Simulation summary

At the rev-vdW-DF2 level, Zr2TaSe2S3Te [Cm] (remark: doubtful: it includes the strain energy of another functional's geometry) shows an energy of mixing from Zr2TaSe5Te and Zr2TaS5Te in the Cm structure of -4.029 meV/atom.